With HSE06, we obtain for a missing nitrogen atom with 2 added hydrogen atoms near the interface of Si<sub>3</sub>N<sub>4</sub> with the polar faces of Al<sub>0.25</sub>Ga<sub>0.75</sub>N (1.4 Å into the Al0.25Ga0.75N from interface 1, the metal face, (0001), of Al0.25Ga0.75N against Si3N4) (remark: one site in one model; its depth differs with its charge; this method missed its lab check) an isotropic Ga-69 hyperfine coupling of the atom with the most spin (charge state 0) of 1791.4 MHz. Calculations on F on N's site with added H near the interface of SiO2 on the polar faces of GaN (3.2 Å into the GaN from interface 1, the Ga face, (0001), of GaN against SiO2) with HSE06 (remark: one site in one model; its depth differs with its charge; this method missed its lab check) yield an isotropic Ga-69 hyperfine coupling of the atom with the most spin (charge state +2) of 1648.9 MHz. With HSE06, we obtain for V_As near the HfO<sub>2</sub>/GaAs(110) interface (5.0 Å into the GaAs from interface 1, the upper (110) face of GaAs against HfO2, at a site bonded to 4 Ga) (remark: one site in one model; this method missed its lab check) an isotropic Ga-69 hyperfine coupling of the atom with the most spin (charge state +2) of 896.3 MHz. With HSE06, we obtain for a missing nitrogen atom with 2 added hydrogen atoms near the interface of Si<sub>3</sub>N<sub>4</sub> with the polar faces of GaN (1.4 Å into the GaN from interface 1, the Ga face, (0001), of GaN against Si3N4) (remark: one site in one model; the passivant doesn't stay bonded at the defect; its depth differs with its charge; this method missed its lab check) an isotropic Ga-69 hyperfine coupling of the atom with the most spin (charge state +2) of 1632.5 MHz. With HSE06, we obtain for C replacing O, plus added H, near the interface of an amorphous Al<sub>2</sub>O<sub>3</sub> layer on amorphous InGa<sub>3</sub>Zn<sub>2</sub>O<sub>8</sub> (1.8 Å into the amorphous InGa3Zn2O8 from interface 1) (remark: one site in one model; the passivant doesn't stay bonded at the defect; its depth differs with its charge; this method missed its lab check) an isotropic Ga-69 hyperfine coupling of the atom with the most spin (charge state +4) of 3357.5 MHz. With HSE06, we obtain for an As vacancy near the interface of In<sub>0.5</sub>Ga<sub>0.5</sub>As strained in-plane to the InP(001) lattice (9.6 Å into the In0.5Ga0.5As from interface 2, at a site bonded to 2 Ga + 2 In) (remark: one site in one model; this method missed its lab check) an isotropic Ga-69 hyperfine coupling of the atom with the most spin (charge state 0) of 1970.1 MHz.